Formula  Space group  Theory  Density of states within about 0.2 eV of the Fermi level [states/eV per atom]  Mean Fermi velocity [10⁵ m/s]
Ag  R-3m  SCC-DFTB (tight binding)  0.344  11.24